Pd₄Zr₂HfSb₄ (I4̄2m, no. 121) by r²SCAN -> vibrational free energy at 50 K 26 meV atom⁻¹, vibrational free energy at 100 K 22 meV atom⁻¹, vibrational free energy at 200 K 1 meV atom⁻¹, vibrational free energy at 298 K -32 meV atom⁻¹, vibrational free energy at 600 K -175 meV atom⁻¹, vibrational free energy at 1000 K -424 meV atom⁻¹
CsOsH2Br8 (P-1) by r2SCAN+rVV10 -> maximum phonon frequency 2027 cm⁻¹, frequency of the highest longitudinal optical (LO) mode at the Γ point 2027 cm⁻¹, mean phonon frequency 248 cm⁻¹, first-moment Debye temperature 475 K, maximum phonon gap 1428 cm⁻¹, zero-point vibrational energy 46.0 meV atom⁻¹